First-principles data

monoclinic HfO2, Mn_Hf center, charge -2, spin 5/2, about C1 symmetry, nucleus: O with 3 Hf at 2.10 to 2.19 Å and 1 Mn at 2.22 Å, 2.22 Å from the atom with the most spin, mean of 2 alike by r2SCAN on HSE06 geometries => ¹⁷O nuclear quadrupole coupling e²Qq/h -0.67 MHz, ∫(ρ↑ − ρ↓) dV over the atom's Voronoi cell 0.039 electrons
quartz (O2Si) in P3_221, nearest-neighbor C_O–Sn_Si pair, charge -1, spin 1/2, about C1 symmetry, nucleus: O with 1 Si at 1.58 Å and 1 Sn at 1.96 Å, 3.31 Å from the atom with the most spin by r2SCAN on HSE06 geometries => ¹⁷O nuclear quadrupole coupling e²Qq/h -4.53 MHz, ∫(ρ↑ − ρ↓) dV over the atom's Voronoi cell 0.014 electrons